Simulation summary

We ran DFT-r2SCAN on Mg6Pt in Cmcm, #63 and found that its net moment is 0.00 μB per atom. When CuCd2InS4 in I-42m, #121 is calculated with DFT-PBEsol, the highest zone-centre line's slope with pressure is 6.73 cm⁻¹ per GPa, the highest zone-centre line's Grüneisen parameter is 1.51, the highest Raman-active line's slope with pressure is 6.73 cm⁻¹ per GPa, the least Grüneisen parameter of a zone-centre line above 50 cm⁻¹ is -1.96, the bulk modulus under hydrostatic pressure is 68 GPa and the highest vibration at Γ, without the longitudinal shift is 304 cm⁻¹. We ran DFT-r2SCAN on the Ca3GaAs3(100) surface in Pnma, #62 and found that its ionization potential is 3.42 eV. We ran DFT-r2SCAN on CuCdAlTe3 in Cm, #8 and found that its energy of formation is -0.46 eV per atom. We ran HSE06+D3 on MnIn2F6 in Imma and found that its energy of formation is -2.52 eV per atom. When TlTaCl6 in C2/c, #15 is calculated with DFT-HSE06, the least vertical distance from the electrons' band to the next, near its edge, in HSE06, up to 5 eV is 0.13 eV. When Sr3GeO5 in P4/ncc, #130 is calculated with r²SCAN with independent particles and HSE06's gap, at 589 nm, the birefringence at 589 nm, if that lies below the direct gap is 0.012 and the refractive index at 589 nm, if that lies below the direct gap is 1.79. We ran DFT-r2SCAN on Zr3InC in Pm-3m, #221 and found that its shear modulus is 79.9 GPa and its Young's modulus is 201 GPa.